compound & system & method & remark & on-site force constant of C (softest direction) [eV/Å²] & on-site force constant of C (intermediate direction) [eV/Å²] & on-site force constant of C (stiffest direction) [eV/Å²] \\
\hline
zinc-blende indium(III) phosphide & C$_{In}$, charge state -1, C relaxed off-center & DFT (r2SCAN) & rough, as its electronic state depends on the k-points & 3.3 & 20.2 & 20.2 \\